DFT results

1. MoGeSi (P4/nmm): DFT-r2SCAN formation energy from the elements -0.27 eV atom⁻¹